formula; space group; case; method; remark; effective mass of electrons [m_0]
PbAl₂ZrO₆; P4/mmm, No. 123; -; LDA; -; 0.69
cubic PbHfO3; Pm-3m; -; MS2; -; 0.26
ZrSi5N8; Pm; -; PBE; -; 1.09
ordered Sn₀.₇₅Ge₀.₂₅O₂; C2/m, No. 12; -1.5% uniaxial strain along [100]; PBEsol; -; 0.15
KO₃Br; R3m, No. 160; +3% shear strain between [0001] and [11-20]; rVV10; -; 0.70
ordered W₀.₂₅Mo₀.₇₅S₂; Imm2, No. 44; -0.8% biaxial strain in the (010) plane; PBE+D3(BJ); doubtful; 0.54
Sn2Ge2SeTe3; -; sheet, +0.8% biaxial strain in its plane; LDA; doubtful: the gap is so narrow that the bands may be inverted; 0.30
ordered W₀.₇₅Mo₀.₂₅Se₂; Imm2, No. 44; -2.25% biaxial strain in the (010) plane; GFN1-xTB (tight binding); doubtful; 0.54
LaScSi₂O₇; C2, No. 5; -2% biaxial strain in the (001) plane; PBE; -; 2.36
θ-Al₂O₃; C2/m, No. 12; -1.6% uniaxial strain along [010]; BLYP+D3(BJ); -; 0.43
Pb₃Hf₂SnO₉; Pm, No. 6; on the lattice of Pb3Ti2SnO9; PBEsol; doubtful; 0.29
ZrGeSi₄N₈; Pm, No. 6; -3.6% biaxial strain in the (001) plane, other dimensions held; PBE; -; 1.13
Li₈Se₃O; Pm-3m, No. 221; -; RPBE; -; 0.42
TiSiO₄; C2, No. 5; +1% biaxial strain in the (001) plane; PBEsol; doubtful; 6.53
ordered Ba₀.₅Sr₀.₅HfO₃; P4/mmm, No. 123; +2% uniaxial strain along [010]; PBE+D3(BJ)-ATM; -; 0.48
ordered Hf₀.₂₅Ti₀.₇₅O₂; C222, No. 21; -; mBJ; -; 0.98